DFT results

TiPd5Hg2 (space group P4/mmm) was studied in r2SCAN, where its net spin moment equals 0.0 μB/atom.

Within r2SCAN, Li3Pt4Al (space group Im-3m) (remark: with spin-orbit coupling) is found to have a decomposition energy ΔE_d (compound minus competing phases) of 45 meV per atom.

The (110) surface of Mg2C3 (space group Pnnm) was studied in r2SCAN, where its E_surf equals 1.0 J/m².

Within r2SCAN+rVV10, MgIn2 (space group P4/nmm) is found to have a second-highest principal plasma energy divided by the highest of 1, a flat-surface solar absorptance of 10 %, a light transmittance τ_v of a layer of thickness 10 nm under daylight illumination of 15 %, a −ε′/ε″ (633 nm) of 2.77, a R at 633 nm of 90 % and a reflectance difference between polarizations at 633 nm of 1 points.

NaMgN (space group Pnma) was studied in r2SCAN, where its volumetric mass density equals 2.65 g cm⁻³, its decomposition energy ΔE_d (compound minus competing phases) equals 158 meV per atom and its cohesive energy equals 2.91 eV atom⁻¹.

ErLuH2O2 (space group P-4m2) (temperature: 300, grain: 20) was studied in Boltzmann equation in r2SCAN, where its BTE-calculated mean phonon thermal conductivity κ_ph at 300 K using the r²SCAN functional equals 30.54 W m-1 K-1, its minimum principal component of κ_ph(300 K) from the BTE at the r²SCAN level equals 29.53 W m-1 K-1, its max-to-min anisotropy ratio of the phonon thermal conductivity at 300 K from r²SCAN BTE calculations equals 1.05, its mean relative spectral width of the phonon modes at 300 K from Boltzmann transport theory at the r²SCAN level equals 0.90 %, its fraction of the phonon thermal conductivity carried by interband tunneling at 300 K (r2SCAN BTE) equals 0.00 % and its mean phonon thermal conductivity κ_ph at 300 K and 20 nm grain size calculated with the r2SCAN functional equals 7.8 W m-1 K-1.

Within Boltzmann transport with scattering in proportion to the density of states (r2SCAN's bands fitted to HSE06's, with spin-orbit coupling), hexagonal SrNiO3 (space group P63/mmc) (temperature: 600, bands: hse06, doping: 21) is found to have a S (n-type, 10²¹ cm⁻³, 600 K, 1/τ ∝ DOS) of -129 uV/K and a Seebeck coefficient at 600 K and a hole concentration of 10²¹ cm⁻³ with a scattering rate proportional to the density of states of 131 uV/K.

Within rev-vdW-DF2, Ba8Bi3C6H6Te3I4F15 (space group P3) is found to have a volumetric mass density of 5.24 g cm⁻³, a decomposition energy ΔE_d (compound minus competing phases) of 31 meV per atom and an electronic density of states at the Fermi level N(E_F) of 0.02 per eV per atom.

The (001) surface of Ba4Zr3TiO12 (space group I4mm) was studied in r2SCAN, where its E_surf equals 1.1 J/m².

Within derived from displacements and Berry phases for the dielectric response (r2SCAN+U), orthorhombic perovskite ScVO3 is found to have an average polar-mode frequency ⟨ω⟩ of 237 cm^-1.

Within strained cells' stresses (r2SCAN), Li2HfTiRhIrGeSi (space group R3m) (temperature: 900, bands: hse06, carriers: holes, doping: 19) is found to have a longitudinal elastic constant c_l (input to AMSET) of 273 GPa.

Within r2SCAN, the hexagonal nickel nitride (0001) surface (spin-unpolarized) is found to have a work function of 5.4 eV.

L12 TaIr3 (space group Pm-3m) was studied in r2SCAN, where its shear modulus equals 230 GPa and its Young's modulus of elasticity equals 566 GPa.

Within r2SCAN, the RbIrNbO6 (001) surface (space group Cm) (remark: may be polar) is found to have an E_surf of 0.7 J/m².

Within r2SCAN+rVV10, Ag2MgTe2 (space group Fdd2) is found to have a volume per atom of 28 A^3/atom.

ZrNb3Ge2 (space group I4mm) was studied in PBEsol, where its volumetric mass density equals 8.15 g cm⁻³ and its electronic density of states at the Fermi level N(E_F) equals 0.46 per eV per atom.